Calculated properties

According to r²SCAN+D4, trigonal CaZn3SSe3 [P3m1, No. 156] has a harmonic average of the effective mass of holes over crystal directions of 0.621 m_e. According to r²SCAN, Ga2B4N3P3 [C222] has a harmonic average of the effective mass of holes over crystal directions of 0.468 m_e, a Voigt–Reuss–Hill shear modulus of 130.1 GPa, a modulus of elasticity (Hill average) of 317.7 GPa, a ν (Hill average) of 0.221 and an empirical Vickers hardness estimate of 19.64 GPa. According to r²SCAN+D3(BJ), trigonal ordered In0.5Ga0.5Se0.5Te0.5 [P3m1, No. 156] has a harmonic average of the effective mass of holes over crystal directions of 0.231 m_e. At the AM05 level, Sr2YBiO6 [C2/m] (remark: doubtful) shows a harmonic average of the effective mass of holes over crystal directions of 1.689 m_e. According to PBEsol, rhombohedral In2Ga5N7 [R3m, No. 160] (remark: doubtful: the gap is so narrow that the bands may be inverted) has a harmonic average of the effective mass of holes over crystal directions of 0.262 m_e. According to BEEF-vdW, monoclinic AgPO3 [C2/m, No. 12] has a harmonic average of the effective mass of holes over crystal directions of 1.160 m_e. At the HLE17 level, rhombohedral BaNiF6 [R-3, No. 148] (remark: doubtful) shows a harmonic average of the effective mass of holes over crystal directions of 6.622 m_e. At the LDA level, monoclinic ordered VI1.25Br0.75 [Cm, No. 8] (remark: not the ground state; doubtful) shows a harmonic average of the effective mass of holes over crystal directions of 2.290 m_e.